DFT results

Task: estimate the r²SCAN+rVV10 result for a free-standing 2D crystal of NbBiSn2O6 [R3, No. 146] (2-layer slab).
Answer: effective mass of electrons 1.26 m0

Q: What does SevenNet-l3i5 (machine-learned potential) give for neutral oxygen in an interstitial position (O_i) in Cu4YLi [F-43m, No. 216] (24-atom supercell, elemental reference states)?
A: The formation energy is -3.17 eV.

Task: estimate the DFT (PBE) result for a (010)-cut slab of zirconium monosilicide (thickness of about 10 Å, with substitution of the outermost Zr by Pt).
Answer: average distance from each atom to its closest neighbor 2.529 Å, thickness between the outermost atoms 7.772 Å and distance from a substituted site to the nearest host atom in the film 2.411 Å

Q: What does DFT (PBEsol) give for MgSiN2 [P3m1]?
A: The calculated maximum bandgap in the neighbourhood of the Fermi energy is 1.482 eV and the calculated ε(lowest unoccupied) − ε(highest occupied) is 1.482 eV.
Experiment gives MgSiN2 (Pna21) a band gap of 5.6 eV (X-ray emission and absorption).

Q: What does DFT (PBEsol) give for the (110) surface of CaSrPBr [P4/mmm, No. 123] (film thickness 9.2 Å)?
A: The specific surface energy is 0.34 J/m².

Task: estimate the DFT (PBEsol) result for the (100) surface of CdKSb [P4/nmm, No. 129] (film thickness 11.9 Å).
Answer: calculated smallest direct gap 0.154 eV

Q: What does DFT-LDA give for the (001) surface of C54 titanium disilicide [Fddd, No. 70] (film thickness 8.5 Å)?
A: The electronic density of states near the Fermi level (within about 0.2 eV) is 0.740 states/eV per atom.

Task: estimate the DFT (PBE) result for the (010) surface of marcasite-type RuSb2 [Pnnm] (13.3 Å film) (remark: doubtful: it includes the strain energy of another functional's geometry).
Answer: specific surface energy 1.16 J/m²

Task: estimate the PBE+D3(BJ) result for a free-standing 2D crystal of romarchite (tin(II) oxide) (1-layer).
Answer: E_vac − E_CBM 2.36 eV
Measurements on SnO (P4/nmm) find an electron affinity of 3.8 eV (printed film about 4 nm thick, UPS).

Q: What does DFT (PBE) give for the (100) surface of ordered W0.5Mo0.5Si2 [C2/m, No. 12] (film thickness 15.7 Å)?
A: The workfunction is 4.48 eV.

Task: estimate the DFT (PBE) result for a neutral native silicon interstitial (Si_i) in ordered Ge2.5Si0.5N4 [I-4, No. 82] (28-atom supercell, elemental reference states).
Answer: formation energy 5.72 eV

Q: What does PET-OMAD-S (machine-learned potential) give for the (11-20) surface of CdZnTe2 [P3m1] (13.3 Å film)?
A: The specific surface energy is 0.22 J/m².

Q: What does DFT (PBEsol) give for the (11-20) surface of ordered Ta0.5Nb0.5P [P-6m2, No. 187] (film thickness 6.6 Å)?
A: The electronic density of states near the Fermi level (within about 0.2 eV) is 0.591 states/eV per atom.

Task: estimate the DFT (PBE) result for FePt2Ni [P4/mmm].
Answer: electronic density of states near the Fermi level (within about 0.4 eV) 0.934 states/eV per atom, electron spin polarization in an energy window around EF -47.21 % and maximum local spin moment 3.167 μB

Q: What does PBE0@PBE give for the (110) surface of ordered In0.5Al0.5N [I-42d, No. 122] (film thickness 8.4 Å)?
A: The ionization energy is 6.43 eV.

Q: What does DFT (PBE) give for a silicon dopant on an aluminum site (Si_Al) in fluorite-type platinum dialuminide [Fm-3m, No. 225] (1 in every 16 substituted)?
A: The lattice constant a is 5.931 Å, the avg. dopant–NN distance (4 neighbors) is 2.513 Å and the per-atom volume change ΔV/V0 is -0.665 %.

Task: estimate the PET-OMAD-S (machine-learned potential) result for a neutral vacancy on the silicon sublattice (V_Si) (site 1 of 4) in NbTiSi4 [Amm2, No. 38] (30-atom supercell, elemental reference states).
Answer: formation energy 0.45 eV

Q: What does PBE0 give for a neutral vacancy on the oxygen sublattice (V_O) (next to 1 Al and 1 Ta) in NbTaAl2N4O2 [P1, No. 1] (calculated in a cell of 30 atoms)?
A: The calculated maximum bandgap in the neighbourhood of the Fermi energy is 3.369 eV and the calculated ε(lowest unoccupied) − ε(highest occupied) is 3.369 eV.

Task: estimate the DFT (PBEsol) result for a neutral vacancy on the iodine sublattice (V_I) in lithium iodate [P3, No. 143] (30-atom supercell, elemental reference states).
Answer: formation energy 6.33 eV

Task: estimate the GFN1-xTB (tight binding) result for In3PAs2 [Imm2].
Answer: V/N 27.5 A^3/atom

Q: What does DFT (PBEsol) give for a free-standing 2D crystal of W4S3O5 (remark: doubtful)?
A: The E_vac − E_CBM is 3.81 eV.

Q: What does DFT (PBEsol) give for the (110) surface of rock-salt titanium(III) nitride (film thickness 7.4 Å)?
A: The workfunction is 3.11 eV.
Experimentally, TiN (Fm-3m) has a work function of 4.7 eV.

Q: What does DFT (PBE) give for the (001) surface of MgGeO3 [C2/m] (5.9 Å film)?
A: The average distance from each atom to its closest neighbor is 1.912 Å, the film thickness measured between the outermost atomic centers is 4.322 Å and the min. internuclear distance is 1.859 Å.

Task: estimate the PET-OMat-S (machine-learned potential) result for the (010) surface of Al5GaSb6 [Cm] (6.6 Å film).
Answer: specific surface energy 0.56 J/m²